Computed values

Bi2Sb4S3Te6 [Cm], sheet, 2 layers | HSE06+D3 | ionisation energy: 5.31 eV
BiInTe₂ [No. 160], (11-20) surface plane, 13.1 Å film | TASK | ionisation energy: 4.52 eV
CdS₂Sn [No. 186], (11-20) surface plane, 6.0 Å film | hybrid DFT (HSE06) | ionisation energy: 5.52 eV
Ga₂NP [No. 8], (010) surface plane, 3.5 Å film | r2SCAN+rVV10 | ionisation energy: 5.91 eV
ordered In₀.₄Ga₀.₆As₀.₄Sb₀.₆ [No. 44], (010) surface plane, 8.6 Å film | DFT (r2SCAN) | ionisation energy: 4.69 eV
ordered W₀.₄Mo₀.₆S₁.₂Se₀.₈ [No. 8], freestanding sheet, 1 layer | rVV10 | ionisation energy: 5.70 eV
Ba2HfOS3 [Immm], (010) surface, 7.5 Å film | hybrid DFT (HSE06) | ionisation energy: 4.37 eV
CuI, sheet | DFT (r2SCAN) | ionisation energy: 4.95 eV
AgBiSTe [P4/nmm], (100) surface, 4.7 Å film | DFT-LDA | ionisation energy: 5.20 eV
AsIrTe [No. 14], (001) surface plane, 15.5 Å film | hybrid DFT (HSE06) | ionisation energy: 5.24 eV
AsGa₄N₃ [No. 8], (010) surface plane, 8.4 Å film | r2SCAN+SOC | ionisation energy: 5.11 eV
AlNbO4 [C2/c], (010) surface, 15.1 Å film | DFT (PBEsol) | ionisation energy: 6.98 eV